First-principles data

We ran OrbMol (a learned potential, on PBE0 structures) on the F$_{2}$(HO)Si-OSiH$_{3}$ + HF + H$_{2}$O reaction and found that its barrier is 0.099 eV and its reaction energy is -0.089 eV.
When HCOF leaving F3Si-OCHF2 is calculated with r2SCAN-D4 (PySCF), the barrier is 1.032 eV and the reaction energy is -0.200 eV.
We ran CCSD(T) at the basis limit on the reaction in which H$_{3}$Si–OCF eliminates CO and found that its barrier is 0.519 eV and its reaction energy is -2.396 eV.
When the reaction in which F$_{3}$Si–OCF$_{2}$CF$_{3}$ eliminates CF$_{3}$COF is calculated with OrbMol (a learned potential, on PBE0 structures), the barrier is 1.434 eV and the reaction energy is -0.103 eV.
When the reaction in which F$_{2}$(HO)Si–OCOF eliminates CO$_{2}$ is calculated with OrbMol (a learned potential, on PBE0 structures), the barrier is 0.936 eV and the reaction energy is -0.911 eV.
We ran MP2 (Psi4) on CF2 leaving (H3SiO)3Si-CF3 and found that its barrier is 1.500 eV and its reaction energy is 0.715 eV.
We ran OrbMol (a learned potential, on PBE0 structures) on HF attack on H$_{2}$FSi–OCH$_{3}$ and found that its barrier is 0.411 eV and its reaction energy is -0.311 eV.